Simulation summary

Y-substituted wurtzite AlN (33.3% cation-site substitution), (0001) film at +1% biaxial strain, one quasi-random Al32Y16N48 cell
functional: r²SCAN+rVV10
remark: not checked against measurements
basal-plane static dielectric constant at fixed strain: 10.52
static relative permittivity ε$_{r}$ along c at constant strain: 14.33

Y-substituted wurtzite AlN (33.3% cation-site substitution), stress-free, one quasi-random Al32Y16N48 cell
functional: r2SCAN meta-GGA
basal-plane static dielectric constant at fixed strain: 10.40
static relative permittivity ε$_{r}$ along c at constant strain: 13.89